Calculated properties

When a dilute S impurity in TiZr2N3 [Immm, No. 71] is calculated with r2SCAN, the ΔH_sol(S on N site) is -0.54 eV, the ΔH_sol(S on N site) at saturation is 2.19 eV and the change in supercell volume on replacing one nitrogen atom with sulfur is 11.3 Å^3.
When a dilute S solute in Zr7N8 [P-1] is calculated with r2SCAN, the ΔH_sol(S on N site) is 0.01 eV, the ΔH_sol(S on N site) at saturation is 2.12 eV and the change in supercell volume on replacing one nitrogen atom with sulfur is 9.1 Å^3.